Computed values

formula & symmetry & case & theory & remark & result \\
\hline
InAuNiSn & P3m1, no. 156 & (11-20) slab, 4.1 Å thick layer & r²SCAN & doubtful: the k-mesh, or the interpolation on it, may be too coarse & DOS within ~0.2 eV of EF 0.525 states/eV per atom \\
TlTiAsSe5 & P-1, no. 2 & - & PBEsol & doubtful & effective mass of electrons 0.85 m_0 \\
Nb2WMoS8 & Pmm2, no. 25 & point defect P_S (next to 1 Nb and 2 W), 1 in every 16 substituted & PBE+D3(BJ) & - & ΔE_sub 1.93 eV \\
HfSnO4 & Cmmm, no. 65 & (100) slab, 13.4 Å thick layer & HSE06@PBE & - & computed minimum direct band gap 3.425 eV \\
iron palladium (FePd) & P63/mmc, no. 194 & point defect Va_Pd^×, 36-atom simulation cell, Fe-rich chemical potentials & PBEsol & - & formation enthalpy 2.07 eV \\
Hf2TaS5Se & Cm, no. 8 & two-dimensional crystal, 1 monolayer & PBE+D3(BJ) & doubtful & workfunction 5.07 eV \\
SnSi7C8 & Pm, no. 6 & - & PBE & - & Voigt–Reuss–Hill shear modulus 163.6 GPa; modulus of elasticity (Hill average) 384.7 GPa; isotropic Poisson ratio (VRH) 0.176; HV (empirical estimate) 24.70 GPa \\
Ti2GeSi3 & C2, no. 5 & point defect Zr_Ti (next to 3 Ge and 7 Si), 1 in every 12 substituted & PBE & - & ΔE_sub 0.12 eV \\